Calculated properties

Q: What does rMS-RPBEl give for CaMgAgY [F-43m] (+1.2% [110] uniaxial strain)?
A: The volume is 27.4 Å³/atom.

Q: What does LDA give for AlP2 [P6/mmm]?
A: The volume is 15.1 Å³/atom.

Task: estimate the MACE-MPA-0 (machine-learned potential) result for Ti4PtAg [P4/mmm].
Answer: lowest optical phonon at the zone centre (negative if imaginary) 82.75 cm⁻¹

Task: estimate the PET-OMAD-S (machine-learned potential) result for ordered Cd0.2Hg0.4Zn0.4Se [R3m].
Answer: formation energy -0.44 eV/atom

Q: What does PBEsol give for NaIrS2 [R-3m]?
A: The volume is 17.5 Å³/atom.

Q: What does CAM-B3LYP give for LiBaSrO6I [R3]?
A: The calculated band gap is 7.34 eV.

Task: estimate the HSE06 result for KLi2CuO2 [I4/mmm] (remark: doubtful).
Answer: hole mass (harmonic mean over directions) 2.130 m_e

Task: estimate the PBEsol result for RbCdIrBr4Cl2 [C2] (+1.2% (100) biaxial strain).
Answer: calculated smallest direct gap 1.936 eV